First-principles data

| compound | system | theory | remark | thermodynamic energy threshold E_thr at 0 K [eV] |
|---|---|---|---|---|
| gas-phase dissociative electron attachment e⁻ + Ni(OH)(dmap) → Ni(OH) + dmap⁻ | dmap: 1-dimethylamino-2-propoxo | r²SCAN-D4//ωB97X-D3(BJ) | not checked against measurements | 2.90 |
| gas-phase dissociative ionization e⁻ + CuCp(OH2) → Cu(OH2) + Cp⁺ + 2 e⁻ | - | CCSD(T)//ωB97X-D3(BJ) | not checked against measurements | 11.78 |
| the gas-phase dissociative ionization e⁻ + Si(GeH3)(NMe2)3 → Si(NMe2)3⁺ + GeH3 + 2 e⁻ | - | r²SCAN-D4//ωB97X-D3(BJ) | not checked against measurements | 7.98 |
| the gas-phase dissociative electron attachment e⁻ + Zr(NCO)(NMe2)3 → Zr(NCO)(NMe2)2⁻ + NMe2 | - | r²SCAN-D4//ωB97X-D3(BJ) | not checked against measurements | 3.29 |
| gas-phase dissociative electron attachment e⁻ + Te(OH)(OtBu) → Te(OtBu)⁻ + OH | - | ωB97M-V//ωB97X-D3(BJ) | not checked against measurements | 1.00 |
| TiCl3(hfac) + e⁻ → TiCl3 + hfac⁻ (gas-phase DEA) | hfac: hexafluoroacetylacetonato | PBE0-D3(BJ)//ωB97X-D3(BJ) | not checked against measurements | -0.30 |
| gas-phase dissociative electron attachment e⁻ + BMe2(CH2Ph) → BMe2 + CH2Ph⁻ | - | CCSD(T)//ωB97X-D3(BJ) | not checked against measurements | 3.03 |
| the gas-phase dissociative ionization e⁻ + CuF(hfac) → Cu(hfac) + F⁺ + 2 e⁻ | hfac: hexafluoroacetylacetonato | B2GP-PLYP-D3(BJ)//ωB97X-D3(BJ) | not checked against measurements; the double hybrid and the other functionals disagree | 20.46 |
| the gas-phase dissociative electron attachment e⁻ + Co(CO)2(NO)(OH2) → Co(CO)2(OH2) + NO⁻ | - | CCSD(T)//ωB97X-D3(BJ) | not checked against measurements; some of this molecule's thresholds have a large triples correction; spin-contaminated | 2.11 |
| electron ionization of gaseous W(CO)4 with neutral loss of W(CO)3 to leave CO⁺ and 2 free electrons | - | CCSD(T)//ωB97X-D3(BJ) | not checked against measurements | 15.78 |
| e + Cr(C6H6)(CO)3 → C6H6 + Cr(CO)3+ + 2e (dissociative ionization, gas phase) | - | B2GP-PLYP-D3(BJ)//ωB97X-D3(BJ) | not checked against measurements | 10.31 |
| gas-phase DEA channel CoCl2(thf) + e⁻ → CoCl2⁻ + THF | thf: tetrahydrofuran | B2GP-PLYP-D3(BJ)//ωB97X-D3(BJ) | not checked against measurements; spin-contaminated | -1.62 |